| compound | space group | case | theory | remark | result |
|---|---|---|---|---|---|
| AgTaS3 | Cmcm | P_S (4-fold site), 5.56% P-doped | r²SCAN | doubtful | DOS near E_F (about ±0.4 eV) 0.126 states/eV per atom |
| TiNbB2 | Amm2 | Mg_Ti, 1 in every 7 substituted | r2SCAN+D3(BJ) | - | DOS near E_F (about ±0.4 eV) 0.365 states/eV per atom |
| Hf3W3C5 | Cm | B_C (site 3 of 3), 6.67% B-doped | GGA-PBEsol | - | DOS near E_F (about ±0.4 eV) 0.335 states/eV per atom |
| HfSTe | P-6m2 | neutral Te_S, 24-atom supercell | optB88-vdW | - | DOS near E_F (about ±0.4 eV) 0.482 states/eV per atom |
| Hf3ZrN4 | P4/mmm | - | GGA-PBEsol | - | DOS near E_F (about ±0.4 eV) 0.310 states/eV per atom |
| Mn3Co2Ni7 | P2/m | neutral Ni vacancy (site 5 of 5), 24-atom cell | GGA-PBEsol | - | DOS near E_F (about ±0.4 eV) 1.389 states/eV per atom; electron spin polarization in an energy window around E_F 19.33 %; net μ_spin per cell 25.97 μB; largest atomic spin magnetic moment 2.854 μB |
| SnGe7 | P-43m | neutral V_Sn, 32-atom supercell | GGA-PBE | - | DOS near E_F (about ±0.4 eV) 0.261 states/eV per atom |
| RuAl | R-3m | under -1.5% of biaxial strain in the (111) plane | GGA-PBEsol | - | DOS near E_F (about ±0.4 eV) 0.712 states/eV per atom |